Simulation summary

| Compound | Space group | Functional | Elastic stiffness constant C46 [GPa] |
|---|---|---|---|
| Sr3Zn2As4 | C2/m | r²SCAN+rVV10 | 6.1 |